{"compound": "hydrogenated amorphous silicon nitride (SiN:H) with 20% H (modelled as Si44N62H26)", "system": "one H2 molecule, at one cell's bottleneck, in a ring of 10 Si and 10 N atoms, centred 1.52 Å from the nearest atom of the undisturbed glass, closest contact H to H 1.73 Å, at the transition state", "method": "r2SCAN+rVV10", "remark": "the glass is a bond-switching model", "Bader charge of the molecule [e]": -0.01, "bond length in the molecule [Å]": 0.742, "largest displacement of an atom of the glass [Å]": 0.30, "strain energy of the glass [eV]": 0.13}
{"compound": "yttrium on the hafnium sublattice at the 90-degree head-to-tail (011) domain wall in Pca21-phase Hf₀.₅Zr₀.₅O₂", "system": "a twin that exchanges b and c, by the operation (a,c,b), cations ordered in planes that alternate along a, charge -1, defect at (0, 0, 0) of the non-polar parent's cell, one defect per 75 Å² of wall", "method": "HSE06 on r2SCAN+rVV10 geometries", "remark": "not checked against measurements; the periodic cell distorts the wall's potential step; uncorrected for its images' field, which can attract the wall", "size of its energy difference between the two domains [eV]": 0.000}
{"compound": "one Cu atom on free-standing monolayer 1H-MoTe2 with one Te vacancy in the upper face", "method": "r2SCAN+rVV10", "remark": "this method missed its lab check; the highest hop lies on one face, not in the crossing", "energy relative to the free atom (at the transition state for passing through) [eV]": -1.64, "energy relative to bulk Cu (at the transition state for passing through) [eV]": 2.50, "energy relative to an adatom on the pristine sheet (at the transition state for passing through) [eV]": 0.12}
{"compound": "cyclo[CCCH(O)CHCH] surface species on iridium (211)", "method": "r2SCAN+rVV10//rev-vdW-DF2", "remark": "the same calculation in rev-vdW-DF2 missed its lab check", "formation energy (against H2O(g), CH4(g) and H2(g)) [eV]": 5.99}
{"compound": "monoclinic β-Ga₂O₃ (C2/m) with 4.17% of the Ga atoms replaced by Si (1.6×10²¹ cm⁻³)", "system": "neutral dopant in a periodic supercell, site coordinated by 4 O, undoped r2SCAN lattice parameters, Cs site symmetry, without SOC", "method": "TASK on r2SCAN geometries", "remark": "not checked against measurements", "Fermi level above the conduction band edge [eV]": 1.266}
{"compound": "tetragonal TiAl₃", "space_group": "I4/mmm", "system": "N interstitial defect, NH₃/H₂ atmosphere at 1 bar per gas, in the absence of compound formation", "method": "RPBE on rescaled r2SCAN geometries", "remark": "not checked against measurements; beyond the dilute limit, so only a formal value", "log10 of the solubility in N atoms per host atom (100 °C)": -0.8, "log10 of the solubility in N atoms per host atom (400 °C)": 0.1, "log10 of the solubility in N atoms per host atom (800 °C)": 0.7}
{"compound": "Si(CF₃)₃ + CF₃⁺ product channel in the gas-phase dissociation of Si(CF₃)₄⁺", "method": "ωB97M-V//ωB97X-D3(BJ)", "remark": "not checked against measurements; the ion is at best metastable", "dissociation energy at 0 K [eV]": 0.91}
{"compound": "pair of neutral Co and Sn atoms in vacuum", "system": "spin treatment: unrestricted, state: lowest found", "method": "scalar-relativistic MP2", "remark": "less sure, as one determinant describes the pair poorly; unlike r2SCAN's", "net number of unpaired spins (1.2 Å apart)": 3, "net number of unpaired spins (1.8 Å apart)": 3, "net number of unpaired spins (2.2 Å apart)": 3}
{"compound": "acid hydrolysis of the Si–N bond in the silicon nitride cluster model Si(NH₂)₃-N(SiH₃)₂ by H₃O⁺ in aqueous solution", "system": "3 additional explicit water molecules, 1 M etchant, associative mechanism", "method": "ωB97M-V/SMD//B3LYP-D4", "remark": "this method missed its lab check", "Gibbs energy of the reactant complex relative to the separated reactants (25 °C) [kJ/mol]": -17.7, "Gibbs energy of the first transition state relative to the separated reactants (Si-O forms, 25 °C) [kJ/mol]": -2.9, "Gibbs energy of the first intermediate relative to the separated reactants (adduct, 25 °C) [kJ/mol]": -19.2, "Gibbs energy of the second transition state relative to the separated reactants (3 H transfers, 25 °C) [kJ/mol]": 8.0, "Gibbs energy of the second intermediate relative to the separated reactants (adduct, 25 °C) [kJ/mol]": -74.3, "Gibbs energy of the third transition state relative to the separated reactants (Si-O forms and 2 H transfers, 25 °C) [kJ/mol]": -5.4}
{"compound": "tetragonal HfCd", "space_group": "P4/nmm", "system": "DFT-r2SCAN optimised crystal structure", "method": "r2SCAN with spin–orbit coupling", "ballistic conductance per area (across the (001) plane) [×10¹⁵ S/m²]": 0.387, "ballistic conductance per area (across the (100) plane) [×10¹⁵ S/m²]": 0.465, "ballistic conductance per area (across the (110) plane) [×10¹⁵ S/m²]": 0.509, "ballistic conductance per area (across the (101) plane) [×10¹⁵ S/m²]": 0.469, "ballistic conductance per area (across the (111) plane) [×10¹⁵ S/m²]": 0.514}
{"compound": "Hg3NbF6", "space_group": "P-31m", "system": "r2SCAN structure", "method": "LAK", "remark": "without dispersion, so weakly bound layers or chains may lie too far apart", "product ρλ of resistivity and mean free path (constant mean free path, along a) [×10⁻¹⁶ Ω m²]": 16.5, "product ρλ of resistivity and mean free path (constant mean free path, along c) [×10⁻¹⁶ Ω m²]": 188000, "product ρλ of resistivity and mean free path (constant mean free path, from the conductivity's mean over directions) [×10⁻¹⁶ Ω m²]": 24.7}
{"compound": "cleavage of adsorbed CNH into adsorbed CN and one H adatom on the Si-terminated (021) face of TiSi₂ in the C49 structure (lattice constants ordered a < c < b)", "method": "harmonic transition-state theory on optB88-vdW//rev-vdW-DF2", "remark": "the same calculation in rev-vdW-DF2 missed its lab check on barriers", "log10 of the forward rate constant in s⁻¹ (200 °C)": 4.8, "log10 of the forward rate constant in s⁻¹ (300 °C)": 6.4, "log10 of the forward rate constant in s⁻¹ (400 °C)": 7.5, "log10 of the backward rate constant in s⁻¹ (300 °C, per site at unit coverages)": 5.0}
{"compound": "elementary step CHCHCHCHCHCHCHCH* + O* → CHCHCHCHCHCHCCH* + OH* on Cu(111)", "method": "harmonic transition-state theory on r2SCAN+rVV10//rev-vdW-DF2", "remark": "the same calculation in rev-vdW-DF2 missed its lab check on barriers", "log10 of the forward rate constant in s⁻¹ (200 °C, per site at unit coverages)": 0.6, "log10 of the forward rate constant in s⁻¹ (300 °C, per site at unit coverages)": 2.8, "log10 of the forward rate constant in s⁻¹ (400 °C, per site at unit coverages)": 4.4, "log10 of the backward rate constant in s⁻¹ (300 °C, per site at unit coverages)": 1.4}
{"compound": "Si–O bond cleavage in the hafnium silicate cluster model Si(OH)₃–OHf(OH)₃ by F⁻ in aqueous solution", "system": "3 additional explicit water molecules, 1 M etchant, associative mechanism", "method": "LC-ωPBE-D3(BJ)/SMD//B3LYP-D4", "remark": "this method missed its lab check; the change with temperature is unreliable; the metal has fewer neighbors than in many solids, so may react far more easily than its film; the metal may hold too few waters; forms with a further bridge, which can be much lower, were left out", "log10 of the Eyring rate per bond in s⁻¹ (80 °C, 1 mol/L of etchant)": 3.2}
{"compound": "amorphous mixed oxide of indium, gallium and zinc in the atomic proportions 1:3:2", "system": "O atom (neighbours Ga at 1.86 Å (which has 4 O), Ga at 1.88 Å (3 O), Zn at 1.97 Å (4 O); 2.87 Å from the defect) at an O vacancy (charge +1; the missing O was bonded to 2 Ga and 1 Zn; nearest metals Ga at 1.7 Å, Zn at 2.9 Å, Ga at 3.0 Å, Ga at 3.1 Å and Ga at 3.3 Å)", "method": "r2SCAN meta-GGA", "remark": "not checked against measurements; a learned potential made the glass; this form is never the stable one in HSE06", "isotropic ¹⁷O hyperfine coupling [MHz]": -79.0, "principal ¹⁷O hyperfine value (smallest in size) [MHz]": -68.0, "principal ¹⁷O hyperfine value (middle in size) [MHz]": -69.0, "principal ¹⁷O hyperfine value (largest in size) [MHz]": -101}
{"compound": "amorphous mixed oxide of indium, gallium and zinc in the atomic proportions 10:1:1", "system": "Ga atom (bonded to 4 O at 1.80 to 1.88 Å) (the lower in coupling of 2 such), quenched, defect-free, sample ID 4", "method": "r2SCAN meta-GGA", "remark": "such values missed their lab check; a learned potential made the glass", "quadrupole coupling C_Q of ⁷¹Ga [MHz]": -13.9, "field-gradient asymmetry η": 0.83}